First-principles data

| formula | space group | functional | result |
|---|---|---|---|
| Ba4SnAt4 | C2/m | r2SCAN+rVV10 | electrons per atom (filled shells, Ba 5p) 6.0; band centre from the valence band top (filled shells, Ba 5p) -14.37 eV; electrons per atom (filled shells, Sn 5s) 1.7; band centre from the valence band top (filled shells, Sn 5s) -5.94 eV; electrons per atom (filled shells, Sn 5p) 4.6; band centre from the valence band top (filled shells, Sn 5p) -0.49 eV |
| Fe2Ge3O8 | C2/m | r2SCAN+U | electron effective mass 0.35 m_e |
| V3SiS6 | P6_3/mcm | r²SCAN | hole mass (in the ab plane) 1.6 m_e; hole mass (along c) 26 m_e |
| ScAl2Ge | I4/mmm | r²SCAN | absorption of a small sphere in water (400 to 700 nm) 9.2 μm²/μm³; absorption of a small sphere in water (700 to 1350 nm) 4.1 μm²/μm³ |
| SbTeSe4 | P2/m | r2SCAN+rVV10 | plasma frequency 2.62 eV; rms Fermi velocity 4.34 ×10⁵ m/s; resistivity times mean free path 32.4 ×10⁻¹⁶ Ω m²; lowest plasma frequency 2.45 eV; highest plasma frequency 2.79 eV; resistivity times mean free path along best axis 28.6 ×10⁻¹⁶ Ω m² |
| MgNiZn | I4mm | r²SCAN | quadrupole coupling size (Ni) 0.930 MHz; highest NQR line (Ni) 0.465 MHz; field gradient Vzz (Zn) 2.00 ×10²¹ V/m²; field gradient's asymmetry (Zn) 0.00; quadrupole coupling size (Zn) 5.91 MHz; highest NQR line (Zn) 1.77 MHz |
| KCuHgBr4 | P2_1/m | r2SCAN+rVV10 | quadrupole coupling size (Cu) 37.5 MHz; highest NQR line (Cu) 19.1 MHz |
| W5Mo4 | C2/m | r²SCAN | absorption of a small sphere in water (400 to 700 nm) 9.5 μm²/μm³; absorption of a small sphere in water (700 to 1350 nm) 5.2 μm²/μm³ |